First-principles data

We ran r²SCAN on HgTe6 [C2] (temperature: 300, carriers: electrons, doping: 19) and found that its AMSET electron mobility along the second-best axis at 300 K is 85 cm²/Vs, its relative contribution of polar optical phonons to electron scattering in the pure crystal at 300 K is 82 %, its polar optical phonon scattering rate of electrons in the pure crystal at 300 K is 34.9 per ps, its μ_n from AMSET at 300 K and 10¹⁹ electrons/cm³ is 74 cm²/Vs, its σ (AMSET, n_e = 10¹⁹ cm⁻³, T = 300 K) is 118 S/cm and its AMSET power factor at 300 K and optimal electron doping along the most favourable axis is 54.6 μW/(cm K²).
We ran r²SCAN on Sr2CuBi [Fm-3m] (temperature: 300, carriers: electrons, doping: 19) and found that its AMSET electron mobility along the second-best axis at 300 K is 908 cm²/Vs, its relative contribution of polar optical phonons to electron scattering in the pure crystal at 300 K is 87 %, its polar optical phonon scattering rate of electrons in the pure crystal at 300 K is 10.5 per ps, its μ_n from AMSET at 300 K and 10¹⁹ electrons/cm³ is 687 cm²/Vs, its σ (AMSET, n_e = 10¹⁹ cm⁻³, T = 300 K) is 1103 S/cm and its deformation potential constant E_1 for electrons is 3.1 eV.